Crystal; Space group; Case; Functional; Density of states N(E) averaged over approximately E_F ± 0.4 eV [states/eV per atom]
Mg₃Au; P6₃cm, hexagonal; -; TM; 0.314
Ca₄Zn₃Sn; R3̄m, rhombohedral; Au_Zn (8-fold site), 1 out of 12; r2SCAN+SOC; 0.558